First-principles data

Task: estimate the PET-OMat-S (machine-learned potential) result for cubic intermetallic CaLaZn4 (F-43m).
Answer: formation energy -0.29 eV per atom